Simulation summary

With DFT-r2SCAN, we obtain for Cs<sub>2</sub>S<sub>2</sub>O<sub>6</sub> (P6<sub>3</sub>mc) a shear modulus of 8 GPa and a Young's modulus of 21 GPa. As measured, Cs2S2O6 (hexagonal) has a shear modulus of 7.66 GPa (293 K, Hill average of single-crystal constants, optical).

With Boltzmann equation in r2SCAN+rVV10, we obtain for 4H-PbI<sub>2</sub> (P6<sub>3</sub>mc) a share of the lattice thermal conductivity that is tunnelling between modes at 300 K by the Boltzmann equation in r2SCAN of 7.69 %, a ratio of the best direction's lattice thermal conductivity to the worst's at 300 K by the Boltzmann equation in r2SCAN of 2.24, a lattice thermal conductivity in its worst direction at 300 K by the Boltzmann equation in r2SCAN of 0.38 W/(m K), a mean width of the phonons, as a share of their frequency, at 300 K by the Boltzmann equation in r2SCAN of 4.65 % and a mean lattice thermal conductivity in r2SCAN (with dispersion forces for layers and chains) at 300 K of 0.70 W/(m K).